DFT results

We ran DFT (r2SCAN) on MoErO4 (P4/nmm, No. 129) (remark: 4f levels left out) and found that its calculated band gap is 1.4 eV.
When TaMgBaN3 (Imm2, No. 44) is calculated with DFT (r2SCAN), the calculated band gap is 1.3 eV.
When AlGa3Sm (I-4m2, No. 119) is calculated with DFT (r2SCAN) (remark: 4f levels left out), the calculated band gap is 0.0 eV.
We ran hybrid DFT (HSE06) on MgB2N2 (R-3m, No. 166) and found that its calculated band gap is 3.0 eV.